Compound	Space group	System	Functional	Remark	Surface energy [J/m²]
Ca2N2S	C2/c	(010) surface, 7.7 Å film	TM	doubtful: it includes the strain energy of another functional's geometry	0.82